According to r2SCAN+rVV10, melt-quenched amorphous Nb0.95La0.05O2.45 (remark: a learned potential made the glass) has an average cation coordination of 5.70, an average distance between bonded atoms of 2.002 Å and a formation energy of -2.89 eV atom⁻¹. According to r2SCAN+rVV10, melt-quenched amorphous Al2O3-GeO2-SiO2-B2O3 (22.8 mol% GeO2, 14.6 mol% SiO2 and 6.5 mol% B2O3, balance Al2O3) (remark: a learned potential made the glass) has a ρ of 3.256 g cm⁻³, an elastic modulus (E) of 127 GPa, an average cation coordination of 4.48, an average distance between bonded atoms of 1.775 Å and a formation energy of -2.89 eV atom⁻¹.